vdW-DF3-opt1 run on Ta3Ru (Pm-3n) finished: density of states within about 0.4 eV of the Fermi level = 0.644 states/eV per atom
vdW-DF-C09 run on ZnAl (P4/mmm), Cd_Zn defect, 1 of 16 replaced finished: density of states within about 0.4 eV of the Fermi level = 0.328 states/eV per atom
LDA run on Sc5SeS5 (C2/m), (100) surface, 10.9 Å slab finished: work function = 3.74 eV
r2SCAN run on Ta6Al7 (R-3m), (10-11) surface, 8.7 Å film finished: mean distance to the nearest neighbour = 2.646 Å, distance between the film's outermost nuclei = 8.357 Å, shortest distance between two atoms = 2.465 Å
PET-OMat-S (machine-learned potential) run on Al5NP3As (Imm2), (010) surface, 5.7 Å film finished: surface energy = 0.89 J/m2
r²SCAN+SOC run on BaSrPt2Ga2 (P-3m1) finished: density of states within about 0.4 eV of the Fermi level = 0.628 states/eV per atom
r2SCAN run on Pt2Co2SiGe (P4mm), Al_Si defect, 1 of 4 replaced finished: lattice constant a = 3.594 Å, lattice constant c = 6.182 Å, mean distance from the doped site to its 9 nearest neighbours = 2.510 Å, change in volume per atom = 1.029 %
r2SCAN run on ErCoGa5 (P4/mmm), neutral Co vacancy, 28-atom cell finished: spin polarisation near the Fermi level = -52.89 %, net spin moment of the cell = 11.5 μB, largest spin moment on one atom = 2.835 μB
PBEsol run on CoNiCu (P4/nmm), (100) surface, 4.9 Å film finished: density of states within about 0.2 eV of the Fermi level = 1.018 states/eV per atom, spin polarisation near the Fermi level = -62.81 %, largest spin moment on one atom = 1.881 μB
HSE06 run on Sn2GeSi5 (P3m1), neutral Si interstitial, 64-atom cell finished: calculated gap between filled and empty levels = 0.033 eV
PBEsol run on Ca3Ni7SiGe (R3m) finished: density of states within about 0.4 eV of the Fermi level = 0.586 states/eV per atom, shear modulus (Hill average) = 55.05 GPa, Young's modulus (Hill average) = 141.6 GPa, highest zone-centre vibration of the computed cell = 403.7 cm⁻¹, energy of mixing from Ca3Ni7Si2 and Ca3Ni7Ge2 in the R-3m structure = 3.128 meV/atom, Poisson's ratio (Hill average) = 0.286
PBEsol run on Na2CdSTe (P3m1), (11-20) surface, 4.6 Å slab finished: surface energy = 0.30 J/m2
PBEsol run on KBrF6 (R-3m), Na substituting for K, 1 in 8 finished: substitution energy = 0.81 eV
optB88-vdW run on La2Pt3NiIn2 (P3m1) (remark: doubtful: it includes the strain energy of another functional's geometry) finished: energy of formation = -0.75 eV/atom
r²SCAN+D3(BJ)-ATM run on SrLa2O4 (Fd-3m), Ba_La defect, 1 of 8 replaced finished: net spin moment of the cell = 1 μB, largest spin moment on one atom = 0.208 μB
PBEsol run on Pd2AuSe3 (P-3m1) finished: density of states within about 0.4 eV of the Fermi level = 0.368 states/eV per atom